DFT results

bromellite (BeO), +1% biaxial strain in the (10-10) plane
functional: Tersoff (force field)
strain energy per atom: 2.351 meV per atom
average in-plane stress (tensile positive): 5.015 GPa

Zn2AlNO2 (space group Cmc21)
functional: DFT (PBEsol)
directional harmonic mean hole mass ⟨1/m_h*⟩⁻¹: 0.976 m0
G_VRH: 61.66 GPa
Hill Young's modulus E_H: 163.7 GPa
VRH Poisson's ratio: 0.327
longitudinal sound velocity v_l (polycrystalline): 6.927 km/s

CaZn2In (space group P4/mmm)
functional: MS2
calculated band gap: 0.00 eV

Y2InCu3 (space group P4mm)
functional: DFT-LDA
density of states N(E) averaged over approximately E_F ± 0.2 eV: 0.615 states/eV per atom

ordered MgS0.25Se0.75 (space group Pm-3m), at 9 GPa
functional: PET-OMAD-S (machine-learned potential)
mean phonon thermal conductivity κ_ph at a temperature of 300 K: 19.19 W/(m·K)
directionally averaged lattice thermal conductivity at 300 K without isotope scattering: 20.11 W/(m·K)

Ta2SrO6 (space group P4/mmm)
functional: GW (G₀W₀@r2SCAN)
calculated band gap: 3.62 eV
expt.: Ta2SrO6 (phase not stated): band gap = 4.4 eV (powder)

chalcopyrite SnCdAs2 (space group I-42d), +0.8% biaxial strain in the (110) plane
functional: MACE-MPA-0+D3(BJ) (machine-learned potential)
cell volume per atom: 28.5 A^3/atom

ordered Sc0.5Ga0.25Al0.25N (space group P4/mmm), +2.4% biaxial strain in the (001) plane, other dimensions held
functional: DFT (PBEsol)
calculated band gap: 0.24 eV